Calculations on SnO2 (Pbca, orthorhombic) with DFT-r2SCAN yield a formation energy from the elements of -1.84 eV atom⁻¹. As measured, SnO2 (rutile, P42/mnm) has a formation enthalpy of -138.8 kcal/mol.
With rVV10, we obtain for Kr (P63/mmc, hexagonal) (pressure: 1 GPa) an electron band mass of 0.39 m0. Experiment gives Kr (solid, Fm-3m) at ambient pressure an electron mass of 0.5 m_e (from Wannier series of methyl iodide impurity, impurity absorption spectra).
With DFT-r2SCAN, we obtain for K7In5Sb4O16 (P2) a calculated minimum direct energy gap of 0.827 eV.
With DFT-HSE06, we obtain for Pt2In (Fm-3m) (at 15 GPa) a calculated Eg of 0.00 eV.